{"compound": "ThO2", "space_group": "Fm-3m, no. 225", "system": "6 GPa", "method": "DD-RSH-CAM", "computed Eg [eV]": 7.2, "experimental value": "ThO2 (Fm-3m) at ambient pressure: optical gap 6.0 eV (approximate value)"}